Simulation summary

Q: What does DFT (PBE) give for rock-salt LuSe (Fm-3m)?
A: The C44 is 3.18 GPa and the Voigt-Reuss-Hill Poisson ratio ν_VRH is 0.378.